First-principles data

We ran ωB97X-D3(BJ) on gaseous MgCp(tBu)⁺ (doublet, cation of: (tert-butyl)(cyclopentadienyl)magnesium) and found that its zero-point vibrational energy is 5.542 eV.
When a Ga atom (bonded to 5 O; 3.65 Å from the defect) at an O vacancy (charge 0; the missing O was bonded to 1 In and 2 Ga; nearest metals In at 1.4 Å, Ga at 1.5 Å, Ga at 2.5 Å, In at 3.4 Å and Ga at 3.6 Å) in amorphous In-Ga-O with In:Ga = 1:5 is calculated with r2SCAN (remark: not checked against measurements; a learned potential made the glass; with the core hole its sign may differ), the initial-state chemical shift of the Ga 1s binding energy from its mean in the defect-free film is 0.51 eV and the initial-state Ga 1s core-level shift (CLS) from the same atom's binding energy in the pristine structure is -0.04 eV.
We ran ωB97M-V/SMD//B3LYP-D4 on hydrolytic cleavage of the germanium–oxygen bond of the GeO₂ model compound Ge(OH)₃-OGe(OH)₃ by H₃O⁺ in aqueous acid (explicit solvation by 6 further H2O, 1 mol dm⁻³ etchant, associative mechanism as an alternative to the lowest route found) (remark: this method missed its lab check; probably too high, as the hydronium must stay beside the bond) and found that its Gibbs free energy barrier at 25 °C (largest rise from the reactants or any preceding minimum) is 66.6 kJ/mol.
When an F atom (bonded to C; one of 6 alike) of intact adsorbed hexafluorobutadiene on O-precovered Ru(0001) (0.25 ML, hcp sites, 2×2) (surface concentration Γ = 0.99 nm⁻²) is calculated with RPBE ΔSCF on r2SCAN+rVV10 geometries (remark: not checked against measurements; at best metastable, as a reacted form is lower; a bond of the surface opens), the ΔEB(F 1s) + Φ(adsorbate-free surface), relative to the average over 6 F bonded to C in gaseous C₄F₆ is -3.87 eV.
We ran ωB97M-V/SMD//B3LYP-D4 with no outer waters on the aqueous conversion of [Ti(C6H4O2)2(OH)(H2O)]⁻ (distorted octahedral, singlet, ligand bound by 4 phenolic O) to [Ti(C6H4O2)(C6H5O2)(OH)2(H2O)]⁻ (octahedral, singlet, ligand bound by 3 phenolic O, protonated at phenolic O) (balanced by liquid water; ligand, in any protonation state: catecholate) (remark: not checked against measurements) and found that its standard Gibbs energy change (ΔG°, 25 °C) is 13.2 kJ/mol.
When the reactant complex of the gas-phase protolysis Ru(Me-amd)2(CO)2 + (CH3)2NNH2 → Ru(CH3N(CH3)NH)(Me-amd)(CO)2 + HMe-amd (singlet; HMe-amd: N,N'-dimethylacetamidine, Me-amd: N,N'-dimethylacetamidinate) is calculated with ωB97X-D3(BJ), the entropy relative to the separated reactants at 298 K and 1 bar is -219.1 J/(mol K) and the Hirshfeld charge of the first reactant fragment is -0.11 e.
When SiHI₂/Mo₃Si(110) (Si-terminated, Si precoverage 11.8 nm⁻²) (periodic surface cell of 1.35 square nanometres) is calculated with RPBE//rev-vdW-DF2 (remark: the same calculation in rev-vdW-DF2 missed its lab check on clean surfaces; an adsorbed state may be short-lived), the adsorption energy relative to that on the clean surface (positive = destabilized) is 0.65 eV.
We ran HSE06 on La-doped polar orthorhombic Hf₀.₂₅Zr₀.₇₅O₂ (Pca2₁) with La on 12.5% of cation sites and charge-compensating vacancies on 3.12% of O sites (fully relaxed, single Zr₂₁Hf₇La₄O₆₂ SQS) (remark: not checked against measurements; the polar phase is strongly distorted) and found that its lattice parameter a is 5.277 Å, its lattice parameter b is 5.129 Å and its unit-cell parameter c is 5.187 Å.